HSE06 on r2SCAN geometries run on MoC (molybdenum monocarbide) (P-6m2, No. 187), ruthenium diffusion via vacancies, occupying the Mo lattice site, associated with a missing Mo atom (remark: not checked against measurements; a hybrid on so coarse a k-mesh is unreliable in a metal; activation energies built on it missed their lab check) finished: Em along [001] = 3.41 eV
transition-state theory on rev-vdW-DF2//r2SCAN+rVV10 run on bare Cu(111) slab, (cyclopentadienyl)tris(dimethylamido)hafnium adsorbed on a full inhibitor layer of butylamine (bound by BuNH2 → C4H10N* + ½ H2; 6.1 per nm²), less one molecule per cell,, 1.48 nm² supercell, gas pressure 10 Pa (remark: not checked against measurements; with estimated vibrations) finished: log10(θ) at adsorption-desorption equilibrium for the intact molecule, 250 °C, reactions ignored = -11.4
r2SCAN+rVV10 run on SiO2(101) surface (α-cristobalite) bearing 4.9 OH/nm² as single silanols, reaction O-WF5* + GeH4 → O-WHF4* + GeH3F (ligand swap with a co-reactant; following O-H* + WF6 → O-WF5* + HF; the grafted W is bonded to one O of the surface), surface cell area 1.63 nm² (remark: not checked against measurements) finished: forward reaction barrier from the adsorbed state = 1.32 eV, saddle-point energy relative to the separated reactants = 1.04 eV, activation energy of the reverse reaction starting from the adsorbed products = 0.50 eV, overall energy barrier including desorption (largest rise from any state to a later one) = 1.62 eV
r2SCAN + T-matrix and Boltzmann transport run on c-boron nitride, iron incorporated on the boron sublattice, neutral defect with 5 unpaired electrons (remark: this method missed its lab check; leaves out scattering by the defect's spin or reorientation) finished: critical defect concentration for a 10% drop in κL at 300 K = 3.5e+18 cm^-3, critical defect concentration for a 50% drop in κL at 300 K = 6.6e+19 cm^-3